Crystal & System & Method & Remark & G(reactant complex) − G(separated reactants) at 25 °C [kJ mol⁻¹] & Gibbs free energy of the first transition state (Si-F bond formation) relative to the separated reactants at 25 °C [kJ mol⁻¹] & G$_{rel}$ of the 1st intermediate (adduct, T = 25 °C, referenced to separated reactants) [kJ mol⁻¹] & Gibbs free energy of TS2 (Si–Si bond cleavage) relative to the separated reactants at 25 °C [kJ mol⁻¹] & G$_{rel}$ of intermediate 2 after bond scission and attachment of a new group to the center (25 °C, reference: separated reactants) [kJ mol⁻¹] & G$_{rel}$ of the 3rd TS (H transfer, T = 25 °C, zero at separated reactants) [kJ mol⁻¹] \\
\hline
breaking of the silicon–silicon bond in SiH$_{2}$(OH)-Si(SiH$_{3}$)(GeH$_{3}$)$_{2}$ (a molecular model of SiGe) by the F⁻ ion in water & 3 extra explicit H2O, [etchant] = 1 M, associative pathway & r²SCAN-D4/SMD//B3LYP-D4 & this method missed its lab check & 17.0 & 41.0 & 31.7 & 48.5 & 17.2 & 12.0 \\